When Co₄PtRh₃ (R3m) (at 5 gigapascals) is calculated with DFT (PBEsol), the net spin moment is 0.94 μB/atom.

We ran PET-MAD-S 1.6 (machine-learned potential) on CsKIn2Pb2 (P4mm) and found that its formation energy is -0.35 eV per atom.

We ran DFT-LDA on YBiO₄ (I4₁/amd) (-2.4% biaxial strain parallel to (001)) and found that its calculated smallest direct gap is 0.861 eV.

We ran MACE-MPA-0 (machine-learned potential) on PtPd₅ (P6̄2m) and found that its formation energy is 0.01 eV per atom.

When V2MoAl (P42/mmc) is calculated with DFT (PBEsol), the reflectance at 589 nm is 56.02 % and the refractive index n (λ = 193 nm) is 1.197.

We ran HSE06 hybrid DFT on ZrPt₅Co₂ (I4/mmm) (nonmagnetic calculation) and found that its cell volume per atom is 14.5 Å3/atom.

When Cu₃NbSe₃Te (R3m) is calculated with PET-OMat-S+D3(BJ) (machine-learned potential), the C44 is 30.31 GPa, the Poisson's ratio ν_H in the Hill approximation is 0.249, the longitudinal wave velocity of the polycrystalline aggregate is 3.512 km/s, the polycrystalline shear wave velocity is 2.030 km/s and the θ_D from the mean sound velocity is 239.1 K.

When bismuth diselenide (C2/m) (-0.75% biaxial strain parallel to (001)) is calculated with GFN1-xTB (tight binding), the strain energy per atom is 1.205 meV per atom and the mean biaxial stress (tension positive) is -1.107 GPa.

When C₈H₄N₂ (P2₁/c) is calculated with HSE06+D3 (remark: doubtful), the electron effective mass is 2.65 m₀.

We ran HSE03 on FeCuNi3 (Imm2) and found that its calculated band gap is 0.00 eV.

When CsSrCO₃F (P6̄m2) (-1% biaxial strain parallel to (112̄0)) is calculated with GLLB-SC (remark: doubtful), the hole eff. mass (directional harmonic avg.) is 3.269 m₀.

When C54H58Sn2 (P-1) is calculated with DFT-LDA (remark: doubtful), the hole eff. mass (directional harmonic avg.) is 1.832 m₀.

We ran DFT (PBEsol) on YbPd2Pt (P4/mmm) (+0.8% biaxial strain in the (001) plane) and found that its DOS within ~0.2 eV of E_F is 0.938 states/eV per atom, its mean magnitude of the group velocity on the Fermi surface is 3.443 10⁵ m/s, its strain energy per atom is 0.794 meV per atom and its mean biaxial stress (tension positive) is 1.129 GPa.

We ran MS1 on LaIrSbO₆ (P3̄1m) and found that its net spin moment is 0.11 μB/atom.

When KBaAs (F-43m) is calculated with SOGGA (remark: without LO-TO splitting), the top zone-centre optical mode is 132 cm⁻¹.

When MgZrIrIn (F-43m) is calculated with HSE06 hybrid DFT, the electron effective mass is 0.92 m₀.

When Ta₂Pt₂AlIn (P4̄m2) is calculated with DFT-LDA, the incompressibility is 192 GPa.

We ran DFT (PBEsol) on Dy₃Li₃Si₂Ge (P6̄2m) (at the lattice parameters of Dy₃Ag₃Si₂Ge) and found that its mean distance to the closest neighbouring atom is 2.775 Å and its mean bond length between the Li site and its 12 nearest neighbours is 3.010 Å.

When BaScRhO₆ (P3̄1c) (-2% biaxial strain parallel to (0001)) is calculated with r2SCAN meta-GGA, the net spin moment is 0.22 μB/atom.

When BaEr₂MnO₅ (Immm) is calculated with rigid-ion Morse (force field), the cell volume per atom is 14.2 Å3/atom.

When Sr₂Ca₂SiGe (Imma) (-1.5% biaxial strain parallel to (001)) is calculated with HSE06 hybrid DFT, the calculated band gap is 0.75 eV.

We ran vdW-DF2 on Ga₂SSeTe (Cm) and found that its incompressibility is 25 GPa.

When Nb₄Ru₄CN₃ (P1̄) is calculated with rMS-RPBEl, the calculated band gap is 0.00 eV.

When Zn₄ScAlO₇ (P6₃/mmc) is calculated with r2SCAN meta-GGA, the calculated smallest direct gap is 2.396 eV.